Calculated properties

crystal & case & theory & ionisation energy [eV] \\
\hline
orthorhombic AgGaS2(010) surface & 4.0 Å thick layer & r²SCAN & 6.4 \\